## InSSc2 (space group R-3m), -3% uniaxial strain along [1-100]
MS0 results
density of states within about 0.2 eV of the Fermi energy: 0.471 states/eV per atom
⟨vF⟩: 4.325 10⁵ m/s

## 1T-MoS2 (space group P-3m1), at 1 GPa
DFT (LDA) results
density of states within about 0.2 eV of the Fermi energy: 0.424 states/eV per atom
⟨vF⟩: 3.890 10⁵ m/s